[HSE06+D3] SnSe (tin selenide) [R3̄m, No. 166]: D_calc = 6.12 g cm⁻³; vs observed: SnSe (orthorhombic, Pnma): density = 6.18 g/cm³
[r2SCAN] Sc₃CuAl₇Ge [Pmmm, No. 47]: D_calc = 3.82 g cm⁻³, energy relative to competing phases = 64 meV atom⁻¹, cohesive energy = 4.21 eV/atom, DOS at EF = 0.32 per eV per atom
[r2SCAN] delta-lithium aluminate: D_calc = 3.53 g cm⁻³, energy relative to competing phases = 32 meV atom⁻¹, cohesive energy = 5.65 eV/atom; vs observed: density = 3.51 g/cm³ (δ)
[r2SCAN+rVV10] TlYTe4 [I4/mcm]: D_calc = 6.72 g cm⁻³, energy relative to competing phases = 13 meV atom⁻¹, cohesive energy = 3.60 eV/atom